First-principles data

With DFT (PBEsol), we obtain for TaAg2Cu3 [P4mm] an elastic constant C33 of 179.2 GPa, an elastic constant C44 of 86.33 GPa, a Poisson's ratio (Hill average) of 0.361, a longitudinal speed of sound in a polycrystal of 4.375 km/s, a transverse speed of sound in a polycrystal of 2.040 km/s and an elastic Debye temperature of 282.6 K.
With HSE06 hybrid DFT, we obtain for Ag2ZnSiO4 [I-42m] a calculated band gap of 2.10 eV.
With DFT (PBEsol), we obtain for Zn3BiI3 [Pm] a bulk modulus of 18 GPa.
Calculations on KAgC2 [P4/mmm] (-2.25% biaxial strain in the (110) plane, other dimensions held) with DFT-LDA yield a calculated smallest direct gap of 2.245 eV.
With PBEsol+D3, we obtain for AgAuAl2S4 [I-4] a bulk modulus of 86 GPa.
Calculations on Ge9Si [R3m] with DFT-LDA yield an elastic constant C13 of 29.88 GPa, an elastic constant C33 of 167.2 GPa, an elastic constant C44 of 51.36 GPa, a Poisson's ratio (Hill average) of 0.200, a Vickers hardness (empirical estimate) of 8.568 GPa and a longitudinal speed of sound in a polycrystal of 5.368 km/s.
Calculations on SrCa2As2 [P-3m1] with DFT (PBEsol) yield a hole mass (harmonic mean over directions) of 0.496 m_e, a shear modulus (Hill average) of 21.73 GPa, a Young's modulus (Hill average) of 55.07 GPa, an elastic constant C11 of 72.21 GPa and an elastic constant C12 of 32.52 GPa.
With SevenNet-l3i5 (machine-learned potential), we obtain for HgZn3SeTe3 [R3m] an elastic constant C44 of 14.84 GPa, a Poisson's ratio (Hill average) of 0.327, a longitudinal speed of sound in a polycrystal of 3.261 km/s, a transverse speed of sound in a polycrystal of 1.653 km/s and an elastic Debye temperature of 177.9 K.